DFT results

Within transition-state theory on RPBE, an isolated Cu atom on Co(0001) precovered with 1/4 monolayer of N (remark: not checked against measurements; the added element's arrangement is assumed) is found to have a Γ_hop per path in the easiest direction at 25 °C of 3.6e+10 s⁻¹ and a Γ_hop per path in the easiest direction at 100 °C of 8.9e+10 s⁻¹.

a single Ni adatom on a (1×1) Ni monolayer on Cu(111) was studied in transition-state theory on r2SCAN+rVV10 with PBEsol's prefactor (remark: not checked against measurements; the added element's arrangement is assumed), where its Γ_hop per path in the easiest direction at 25 °C equals 1.6e+10 s⁻¹ and its Γ_hop per path in the easiest direction at 100 °C equals 4.6e+10 s⁻¹.

a single Cu adatom on Ru(0001) under 1.5% of biaxial compression was studied in transition-state theory on r2SCAN+rVV10 (remark: not checked against measurements; the program warned about an electronic state; only a scale, as the barrier is under 3 kT), where its Γ_hop per path in the easiest direction at 250 °C equals 1.5e+11 s⁻¹ and its Γ_hop per path in the easiest direction at 400 °C equals 2.7e+11 s⁻¹.

an individual W adatom on a one-atom-thick Mo overlayer lattice-matched to its W(110) substrate was studied in transition-state theory on PBEsol with r2SCAN+rVV10's prefactor (remark: not checked against measurements; the added element's arrangement is assumed), where its Γ_hop per path in the easiest direction at 25 °C equals 0.35 s⁻¹, its Γ_hop per path in the easiest direction at 100 °C equals 120 s⁻¹, its Γ_hop per path in the easiest direction at 250 °C equals 95000 s⁻¹ and its Γ_hop per path in the easiest direction at 400 °C equals 3.8e+06 s⁻¹.

Within transition-state theory on PBEsol, a single Rh adatom on Rh(111) with 1/4 ML of adsorbed O (remark: not checked against measurements; the added element's arrangement is assumed; the prefactor is assumed, and may be tenfold off) is found to have a Γ_hop per path in the easiest direction at 25 °C of 1.3e+06 s⁻¹, a Γ_hop per path in the easiest direction at 100 °C of 3.6e+07 s⁻¹, a Γ_hop per path in the easiest direction at 250 °C of 1.7e+09 s⁻¹ and a Γ_hop per path in the easiest direction at 400 °C of 1.5e+10 s⁻¹.

Within transition-state theory on r2SCAN+rVV10, the W monomer on Mo(110) with a quarter of the first-layer atoms replaced by Ni (remark: not checked against measurements; the added element's arrangement is assumed) is found to have a Γ_hop per path in the easiest direction at 25 °C of 9.5e-11 s⁻¹, a Γ_hop per path in the easiest direction at 100 °C of 3.1e-06 s⁻¹, a Γ_hop per path in the easiest direction at 250 °C of 0.42 s⁻¹ and a Γ_hop per path in the easiest direction at 400 °C of 300 s⁻¹.

a lone molybdenum adatom on a pseudomorphic W monolayer film on Ta(110) was studied in transition-state theory on r2SCAN+rVV10 (remark: not checked against measurements; the added element's arrangement is assumed), where its Γ_hop per path in the easiest direction at 25 °C equals 0.00031 s⁻¹, its Γ_hop per path in the easiest direction at 100 °C equals 0.53 s⁻¹, its Γ_hop per path in the easiest direction at 250 °C equals 2500 s⁻¹ and its Γ_hop per path in the easiest direction at 400 °C equals 280000 s⁻¹.

Within transition-state theory on r2SCAN+rVV10, a single Cl adatom on Ir(111) (remark: this method missed its lab check on barriers) is found to have a Γ_hop per path in the easiest direction at 25 °C of 1e+10 s⁻¹, a Γ_hop per path in the easiest direction at 100 °C of 3.3e+10 s⁻¹ and a Γ_hop per path in the easiest direction at 250 °C of 1.3e+11 s⁻¹.